With hybrid DFT (HSE06), we obtain for V_Ge near the HfO2/Ge(001) interface (0.5 Å into the Ge from interface 1, the upper (001) face of Ge against HfO2, at a site bonded to 2 Ge + 2 O) (remark: one site in one model) a M_tot (spin) for charge state -2 of 0.00 Bohr magnetons and a shortest interatomic distance across the vacant site, O-Ge, for charge state q = -2 of 1.80 angstrom. Calculations on an isolated In atom adsorbed on the basal plane of single-layer 1T-HfS2 with HSE06//r²SCAN+rVV10 (remark: the same calculation in r2SCAN+rVV10 missed its lab check on barriers; the program warned about an electronic state; may depend on the cell and k-mesh) yield an activation energy for adatom hopping along the easiest direction of 0.091 eV. With DFT (r2SCAN), we obtain for Pd on Si's site in ZrSiO4 (I41/amd) a palladium Bader net charge at a total defect charge of +2 of 1.59 e, a palladium Bader net charge at a total defect charge of +1 of 1.53 e, a palladium Bader net charge at a total defect charge of 0 of 1.38 e, a palladium Bader net charge at a total defect charge of -1 of 1.23 e, a palladium Bader net charge at a total defect charge of -2 of 0.94 e and a palladium Bader net charge at a total defect charge of -3 of 0.58 e. With PBEsol ΔSCF on HSE06 geometries, we obtain for an In atom (bonded to 6 O at 2.12 to 2.23 Å; 3.8 Å from the defect's centre; 2.1 Å into the amorphous In2O3 from the interface) at an In vacancy with added 3 H (charge 0; 3.4 Å into the amorphous In2O3 from the interface) in a stack of a-HfO2/a-In2O3 stack (remark: atoms' shifts narrowly missed their lab check; one small model of the interface; includes a wider rearrangement of the stack) a defect-induced shift in the In 3d binding energy of the same atom of 0.24 eV, an initial-state component of the In 3d CLS vs. the same atom in the defect-free cell of 0.19 eV and an In 3d chemical shift due to final-state effects, relative to the same atom in the defect-free system of 0.05 eV. Calculations on a nearest-neighbor Ge_Si–C_Si pair in low quartz (silicon dioxide) (total magnetic moment 1 μB for q = -1 and 0 μB for q = -2) with hybrid DFT (HSE06) (remark: one charge is never the lowest (negative U); the same atoms are lower as another defect; such energies were too low in their lab check) yield an E_abs for electron photoemission to the conduction band from q = -2 (vertical) of 3.30 eV and a photon energy of vertical emission on hole capture at charge -2, if radiative of 4.52 eV. Calculations on an ordered monolayer of the alkyne C10H18 (R-C≡CH → RCC* + ½ H2, R = octyl) on bare Pt(111) (5 molecules per nm², 1 per cell) with r²SCAN+rVV10 on rev-vdW-DF2 geometries (remark: not checked against measurements) yield an average reaction energy per adsorbate (uncoated surface and gas as reference, negative = favourable) of -2.12 eV and a substrate workfunction (WF) before SAM deposition of 5.84 eV. With rev-vdW-DF2, we obtain for the reaction Ni(iPr-dad)* → Ni* + iPr-dad* on Ni/Si-terminated NiSi(111) (iPr-dad: 1,4-diisopropyl-1,4-diazabutadiene) (remark: this method missed its lab check; the saddle has no imaginary mode on a rigid slab) an Ea from the adsorbed reactant of 0.92 eV. With PBEsol on rescaled r²SCAN geometries, we obtain for a freestanding NW (wire axis ∥ [2-1-10], D = 0.98 nm) of Al3Pd2 (P-3m1) (modeled as a periodic Al12Pd8 cell of 20 atoms) (remark: not checked against measurements) an excess energy with respect to bulk at 0 K of 0.755 eV per atom and an effective surface energy γ_eff at 0 K (excess energy per nominal area) of 1.87 J/m². Calculations on potassium tantalum oxide (Pm-3m) (cubic perovskite, (110)[1-10] shear, remaining stress components relaxed) with DFT (PBEsol) (remark: past the first instability in r2SCAN) yield a shear stress based on instantaneous area at a shear strain γ of 21% of 29.0 GPa, a shear stress based on instantaneous area at a shear strain γ of 24.5% of 30.5 GPa, a shear stress based on instantaneous area at a shear strain γ of 28% of 31.2 GPa, a shear stress based on instantaneous area at a shear strain γ of 31.5% of 31.0 GPa and a shear stress based on instantaneous area at a shear strain γ of 35% of 30.4 GPa. With DFT (PBEsol), we obtain for Al diffusion along the coincidence interface of Cu(111) with Al-terminated α-Al2O3(0001) (surface cell ratio 13:4, misorientation 13.9°, ε1 = -4.2% and ε2 = -4.2% in Al2O3) (remark: the same calculation in r2SCAN missed its lab check; an idealized interface; the cell's two interfaces act on each other across the thin layer) an E_seg relative to the most stable bulk Cu site (negative = bound) of -2.07 eV. With r²SCAN on HSE06 geometries, we obtain for a nearest-neighbor Ti_Si–P_Si pair in 4H-carborundum (4H polytype, charge 0, spin 1/2, on the quasi-cubic site of Si and the quasi-cubic site of Si, about C1 symmetry, nucleus: Ti with 4 C at 2.02 to 2.11 Å, part of the defect and with the most spin) (remark: transition-metal guests' couplings missed their lab check; the orbital term is left out, and may be large; in a test radical the isotropic part was over 25% off the all-electron value) a ⁴⁷Ti anisotropic hyperfine coupling b (A∥ = a + 2b) of 9.89 MHz. Calculations on the aqueous conversion of [Cr(C2H6NO)(H2O)4]²⁺ (octahedral, quartet, ligand bound by 1 alcohol O and 1 amine N) to [Cr(C2H7NO)(OH)(H2O)4]²⁺ (octahedral, quartet, ligand bound by 1 alcohol O, protonated at amine N) (balanced by liquid water; ligand, in any protonation state: ethanolamine) with LC-ωPBE-D3(BJ)/SMD//B3LYP-D4 with no outer waters (remark: not checked against measurements) yield a standard-state Gibbs free energy change (25 °C) of 17.2 kJ mol⁻¹. With DD-r²SCAN, we obtain for a nearest-neighbor Sc_Mg–B_Mg pair in rock-salt magnesia (most stable geometry for each charge state) (remark: not checked against measurements) a donor level (+1/0) above Ev of 7.22 eV, a pressure dependence of the (+1/0) level above EV, d(ET − EV)/dP of 31 meV/GPa and a pressure coefficient of the (+1/0) transition level relative to the conduction band, as depth below the CBM of 34 meV/GPa. With DFT (r2SCAN), we obtain for an O atom (bonded to 3 In and 1 Zn; 3.97 Å from the defect) at interstitial H (charge -1; as H on metal; nearest metals Zn at 1.6 Å, Zn at 1.7 Å, In at 3.1 Å, In at 3.4 Å and Zn at 3.4 Å) in amorphous InGaZnO_x (In/Ga/Zn molar ratio 5/1/6) (remark: not checked against measurements; a learned potential made the glass; usually not the lowest form at this charge; includes a lasting rearrangement of the glass; without the cell's charged background, about 0.2 eV higher per unit of positive charge; with the core hole its sign may differ) an O 1s BE shift (initial state only) vs. mean O BE of the defect-free film of 0.05 eV and an initial-state O 1s core-level shift (CLS) from the same atom's binding energy in the pristine structure of 0.02 eV. With RPBE//rev-vdW-DF2, we obtain for the reaction Si3H8* → SiH3SiHSiH3* + H* on Si-terminated Mo3Si(110) precovered with 3.7 N(CH3)2 per nm² (1.35 nm² cell) (remark: the layer rearranges into a higher form than its reference, and a lower one may exist; an adsorbate has partly split; the search may have missed a lower arrangement of the layer) an Ea from the adsorbed reactant of 0.14 eV and a reverse reaction barrier with respect to separately adsorbed products of 0.56 eV. Calculations on the gas-phase reaction HfCl4 + SiF(OSiH3)3 → HfCl3F + SiCl(OSiH3)3 (second reactant: a molecular model of a fluoride; surface modeled: silica) with ωB97M-V//ωB97X-D3(BJ) (remark: not checked against measurements) yield a reaction free energy ΔG at 100 °C and 1 bar of 19.1 kJ mol⁻¹, a reaction free energy ΔG at 200 °C and 1 bar of 17.3 kJ mol⁻¹, a reaction free energy ΔG at 300 °C and 1 bar of 15.4 kJ mol⁻¹ and a reaction free energy ΔG at 400 °C and 1 bar of 13.6 kJ mol⁻¹.